Simulation summary

| formula | symmetry | case | functional | result |
|---|---|---|---|---|
| Y4In2O | #11 | - | HSE06 hybrid DFT | calculated band gap 0.0 eV |
| MgPd3As | #62 | - | r²SCAN+rVV10 | shear modulus 26 GPa; Young's modulus 73 GPa |
| Cu4O3 | I41/amd | - | r²SCAN+U with the gap of HSE06, with independent particles | film's extinction coefficient k at 365 nm 0.79; film's refractive index n at 365 nm 2.70 |
| ZrTe3 | P21/m | - | r²SCAN+D4 | formation energy -0.8 eV/atom |
| Mg2CdTe3 | Cc | gap: HSE06, wavelength: 589, thickness: 30 | r²SCAN with independent particles and HSE06's gap, at long wavelengths | long-wave refractive index by independent particles 2.39; long-wave birefringence by independent particles 0.008 |
| CdGa4As4S | #160 | - | a fit to the RPA's screening (on r²SCAN's bands) | inverse range of the screening 1.20 Å⁻¹ |
| Ti3GeO8 | #38 | - | r2SCAN meta-GGA | density 4.69 g/cm³; energy above competing phases 32 meV/atom; cohesive energy 6.31 eV/atom |
| BaGeTeO6 | P-6c2 | - | HSE06 hybrid DFT | calculated band gap 5.0 eV |
| In8SiO14 (0 1 0) surface | #26 | - | r2SCAN meta-GGA | work function 5.9 eV |
| ordered SnTe0.25Se0.75 (0 0 1) surface | #6 | - | r²SCAN+rVV10 | surface energy 0.3 J/m2 |
| zinc-blende GaP | F-43m | - | DD-r²SCANH with spin-orbit coupling | excess of the least direct gap over the band gap by DD-r2SCANH 0.56 eV |
| ordered Hf0.25Zr0.75O2 | #1 | - | r2SCAN meta-GGA | magnetic moment 0.0 μB/atom |